compound; case; theory; remark; result
non-crystalline Ga-Zn oxide of metal composition Ga:Zn = 1:5; "Zn atom (bonded to 4 O; 3.63 Å from the defect) at an O vacancy holding one H (charge +1; as H on metal; the missing O was bonded to 5 Zn; nearest metals Zn at 1.9 Å, Zn at 2.3 Å, Zn at 2.3 Å, Zn at 2.4 Å and Zn at 2.7 Å)"; HSE06 on r2SCAN geometries; "such values missed their lab check; a learned potential made the glass"; quadrupole coupling C_Q of ⁶⁷Zn -11.8 MHz
amorphous In-Ga-Zn-O (In:Ga:Zn = 5:1:3); "Zn atom (bonded to 5 O; 3.87 Å from the defect) at an O vacancy holding one H (charge +1; as H on metal; the missing O was bonded to 2 In and 2 Zn; nearest metals Zn at 1.8 Å, In at 2.2 Å, In at 2.2 Å, Zn at 2.9 Å and Zn at 3.5 Å)"; HSE06 on r2SCAN geometries; "such values missed their lab check; a learned potential made the glass"; quadrupole coupling C_Q of ⁶⁷Zn 17.9 MHz
amorphous InGaZnO4 (cooled at 270 K/ps); "Zn atom (bonded to 4 O; 3.58 Å from the defect) at an O vacancy with one H 2.7 Å away (charge -1; as H on metal; the missing O was bonded to 1 In, 1 Ga and 1 Zn; the metals nearest to the vacant site are In at 1.3 Å, Ga at 1.6 Å, Zn at 2.7 Å, In at 3.1 Å and Ga at 3.4 Å)"; LAK on r2SCAN geometries; "such values missed their lab check; a learned potential made the glass; metals trap two of the electrons, and in HSE06 such forms are almost never as stable as charge +1"; quadrupole coupling C_Q of ⁶⁷Zn 26.5 MHz
non-crystalline In-Zn oxide of metal composition In:Zn = 5:1; "Zn atom (bonded to 4 O; 2.70 Å from the defect) at an O vacancy holding one H (charge +1; as H on metal; the missing O was bonded to 2 In and 2 Zn; nearest metals Zn at 1.9 Å, In at 2.2 Å, In at 2.3 Å, Zn at 2.7 Å and In at 3.8 Å)"; LAK on r2SCAN geometries; "such values missed their lab check; a learned potential made the glass"; quadrupole coupling C_Q of ⁶⁷Zn 36.1 MHz
amorphous In-Ga-Zn oxide (In:Ga:Zn = 2:1:3); "Zn atom (bonded to 4 O; 3.88 Å from the defect) at an O vacancy (charge 0; the missing O was bonded to 1 Ga and 2 Zn; nearest metals Ga at 1.4 Å, Zn at 1.5 Å, Zn at 2.1 Å, Zn at 3.1 Å and In at 3.5 Å)"; r2SCAN; "such values missed their lab check; a learned potential made the glass"; "quadrupole coupling C_Q of ⁶⁷Zn 13.7 MHz; field-gradient asymmetry η 0.77"
non-crystalline In-Zn oxide of metal composition In:Zn = 1:5; Zn atom (bonded to 4 O at 1.93 to 2.04 Å) (the lower in coupling of 2 such), sample 6, generated by quenching, no defect introduced; r2SCAN with semicore states; "such values missed their lab check; a learned potential made the glass"; quadrupole coupling C_Q of ⁶⁷Zn -21.6 MHz
non-crystalline In-Zn oxide of metal composition In:Zn = 1:2; "Zn atom (bonded to 5 O; to 4 O without the defect; 3.60 Å from the defect) at an O vacancy holding one H (charge +1; as H on metal; the missing O was bonded to 1 In and 3 Zn; nearest metals Zn at 1.9 Å, Zn at 1.9 Å, In at 2.4 Å, Zn at 2.8 Å and In at 3.0 Å)"; HSE06 on r2SCAN geometries; "such values missed their lab check; a learned potential made the glass; includes a lasting rearrangement of the glass"; quadrupole coupling C_Q of ⁶⁷Zn 17.8 MHz
amorphous In-Ga-Zn oxide (In:Ga:Zn = 3:2:1); "Zn atom (neighbours O at 2.01, 2.02, 2.04, 2.15 and 2.22 Å; nearest metal Ga at 2.96 Å; 3.84 Å from the defect) at an O vacancy (charge +2; the missing O was bonded to 1 In and 2 Ga; nearest metals Ga at 1.7 Å, In at 2.3 Å, Ga at 2.9 Å, Ga at 3.0 Å and In at 3.5 Å)"; LAK on r2SCAN geometries; "such values missed their lab check; a learned potential made the glass"; "quadrupole coupling C_Q of ⁶⁷Zn 19.7 MHz; field-gradient asymmetry η 0.79"
amorphous In-Ga-Zn-O (In:Ga:Zn = 1:1:4); "Zn atom (bonded to 5 O; 2.53 Å from the defect) at interstitial H (charge +1; as a hydroxyl; nearest metals Zn at 2.4 Å, In at 2.5 Å, Zn at 2.5 Å, In at 2.6 Å and Zn at 2.7 Å)"; r2SCAN; "such values missed their lab check; a learned potential made the glass; includes a lasting rearrangement of the glass"; "quadrupole coupling C_Q of ⁶⁷Zn -23.8 MHz; field-gradient asymmetry η 0.67"
non-crystalline Ga-Zn oxide of metal composition Ga:Zn = 2:1; Zn atom (bonded to 4 O at 1.94 to 2.07 Å), sample 4, generated by quenching, no defect introduced; r2SCAN with semicore states; "such values missed their lab check; a learned potential made the glass"; quadrupole coupling C_Q of ⁶⁷Zn 26.0 MHz
amorphous In-Ga-Zn-O (In:Ga:Zn = 1:3:2); "Zn atom (bonded to 4 O; 3.17 Å from the defect) at an O vacancy (charge 0; the missing O was bonded to 1 Ga and 3 Zn; nearest metals Zn at 1.2 Å, Ga at 1.4 Å, Zn at 3.0 Å, Zn at 3.2 Å and Ga at 3.2 Å)"; HSE06 on r2SCAN geometries; "such values missed their lab check; a learned potential made the glass; includes a lasting rearrangement of the glass"; quadrupole coupling C_Q of ⁶⁷Zn 23.1 MHz
amorphous In-Zn oxide (In:Zn = 1:3); "Zn atom (bonded to 4 O; to 5 O without the defect; 3.69 Å from the defect) at an O vacancy with one H 3.0 Å away (charge -1; as H on metal; the missing O was bonded to 1 In and 3 Zn; the metals nearest to the vacant site are Zn at 1.4 Å, Zn at 1.5 Å, In at 2.1 Å, Zn at 2.5 Å and Zn at 3.2 Å)"; r2SCAN; "such values missed their lab check; a learned potential made the glass; it may ionize in a larger cell; metals trap two of the electrons, and in HSE06 such forms are almost never as stable as charge +1"; "quadrupole coupling C_Q of ⁶⁷Zn 32.5 MHz; field-gradient asymmetry η 0.40"
amorphous In-Ga-Zn-O (In:Ga:Zn = 3:1:1); "Zn atom (bonded to 4 O; 2.78 Å from the defect) at interstitial H (charge -1; as H on metal; nearest metals Zn at 1.7 Å, In at 1.8 Å, Zn at 2.8 Å, Ga at 3.1 Å and In at 3.2 Å)"; r2SCAN; "such values missed their lab check; a learned potential made the glass; usually not the lowest form at this charge"; "quadrupole coupling C_Q of ⁶⁷Zn 34.0 MHz; field-gradient asymmetry η 0.41"
amorphous In-Ga-Zn-O (In:Ga:Zn = 1:2:1); "Zn atom (bonded to 5 O; 3.78 Å from the defect) at an O vacancy holding one H (charge +1; as H on metal; the missing O was bonded to 1 In and 2 Ga; nearest metals Ga at 1.9 Å, In at 2.1 Å, Ga at 2.4 Å, Zn at 2.8 Å and In at 3.6 Å)"; r2SCAN; "such values missed their lab check; a learned potential made the glass; the sign means little, as η is near 1"; "quadrupole coupling C_Q of ⁶⁷Zn -10.1 MHz; field-gradient asymmetry η 0.99"
non-crystalline Ga-Zn oxide of metal composition Ga:Zn = 1:2; "Zn atom (neighbours O at 1.87, 1.98, 1.99 and 2.22 Å; nearest metal Zn at 2.72 Å; 3.55 Å from the defect) at interstitial H (charge +1; as a hydroxyl; nearest metals Zn at 2.4 Å, Zn at 2.5 Å, Zn at 2.6 Å, Zn at 3.2 Å and Zn at 3.2 Å)"; LAK on r2SCAN geometries; "such values missed their lab check; a learned potential made the glass"; "quadrupole coupling C_Q of ⁶⁷Zn 28.5 MHz; field-gradient asymmetry η 0.67"
non-crystalline In-Zn oxide of metal composition In:Zn = 2:1; "Zn atom (bonded to 4 O; 3.94 Å from the defect) at an O vacancy with one H 3.8 Å away (charge -1; as H on metal; the missing O was bonded to 3 In and 1 Zn; the metals nearest to the vacant site are Zn at 1.8 Å, In at 1.8 Å, In at 2.2 Å, Zn at 2.9 Å and In at 3.2 Å)"; r2SCAN; "such values missed their lab check; a learned potential made the glass; it may ionize in a larger cell; metals trap two of the electrons, and in HSE06 such forms are almost never as stable as charge +1"; "quadrupole coupling C_Q of ⁶⁷Zn -15.3 MHz; field-gradient asymmetry η 0.55"
amorphous In-Ga-Zn-O (In:Ga:Zn = 1:3:6); "Zn atom (bonded to 4 O; 3.13 Å from the defect) at an O vacancy (charge +2; the missing O was bonded to 3 In and 1 Zn; nearest metals Zn at 2.4 Å, In at 2.4 Å, In at 2.5 Å, In at 2.7 Å and In at 2.9 Å)"; r2SCAN; "such values missed their lab check; a learned potential made the glass; includes a lasting rearrangement of the glass"; "quadrupole coupling C_Q of ⁶⁷Zn 25.7 MHz; field-gradient asymmetry η 0.88"
amorphous In-Ga-Zn oxide (In:Ga:Zn = 2:1:2); "Zn atom (with a share of the trapped electrons; neighbours O at 1.95 and 2.05 Å; H at 1.69 Å; nearest metal In at 2.54 Å; 1.69 Å from the defect) at an O vacancy with one H 2.2 Å away (charge -1; as H on metal; the missing O was bonded to 2 In and 1 Zn; the metals nearest to the vacant site are Zn at 1.7 Å, In at 2.0 Å, In at 2.4 Å, Zn at 2.9 Å and Ga at 3.5 Å)"; LAK on r2SCAN geometries; "such values missed their lab check; a learned potential made the glass; metals trap two of the electrons, and in HSE06 such forms are almost never as stable as charge +1; the sign means little, as η is near 1"; "quadrupole coupling C_Q of ⁶⁷Zn -14.0 MHz; field-gradient asymmetry η 0.94"
non-crystalline Ga-Zn oxide of metal composition Ga:Zn = 1:1; Zn atom (bonded to 4 O at 1.95 to 2.11 Å), sample 6, generated by quenching, no defect introduced; r2SCAN with semicore states; "such values missed their lab check; a learned potential made the glass"; quadrupole coupling C_Q of ⁶⁷Zn 36.7 MHz
amorphous In-Ga-Zn-O (In:Ga:Zn = 1:1:2); "Zn atom (bonded to 3 O and 1 H; to 4 O without the defect; 1.73 Å from the defect) at an O vacancy holding one H (charge -1; as H on metal; the missing O was bonded to 2 In and 2 Zn; nearest metals Zn at 1.7 Å, Zn at 2.0 Å, In at 2.1 Å, In at 2.1 Å and In at 3.1 Å)"; r2SCAN; "such values missed their lab check; a learned potential made the glass; it may ionize in a larger cell; metals trap two of the electrons, and in HSE06 such forms are almost never as stable as charge +1"; "quadrupole coupling C_Q of ⁶⁷Zn -22.6 MHz; field-gradient asymmetry η 0.84"
amorphous In-Ga-Zn-O (In:Ga:Zn = 2:3:1); "Zn atom (bonded to 5 O; 3.80 Å from the defect) at an O vacancy holding two H (charge 0; as two H on metals; the missing O was bonded to 1 In and 2 Ga; nearest metals Ga at 2.0 Å, In at 2.1 Å, Ga at 2.5 Å, In at 3.0 Å and Ga at 3.4 Å)"; r2SCAN; "such values missed their lab check; a learned potential made the glass"; "quadrupole coupling C_Q of ⁶⁷Zn 18.9 MHz; field-gradient asymmetry η 0.32"
non-crystalline Ga-Zn oxide of metal composition Ga:Zn = 5:1; "Zn atom (bonded to 4 O; to 3 O without the defect; 2.44 Å from the defect) at an O vacancy holding two H (charge +2; as one H on metal and a hydroxyl; the missing O was bonded to 3 Ga; nearest metals Ga at 1.8 Å, Ga at 1.8 Å, Ga at 2.5 Å, Ga at 3.3 Å and Ga at 3.4 Å)"; r2SCAN; "such values missed their lab check; a learned potential made the glass"; "quadrupole coupling C_Q of ⁶⁷Zn 30.4 MHz; field-gradient asymmetry η 0.85"
non-crystalline In-Zn oxide of metal composition In:Zn = 1:1; Zn atom (bonded to 4 O at 1.87 to 2.08 Å), sample 5, generated by quenching, no defect introduced; LAK on r2SCAN geometries; "such values missed their lab check; a learned potential made the glass"; quadrupole coupling C_Q of ⁶⁷Zn -30.8 MHz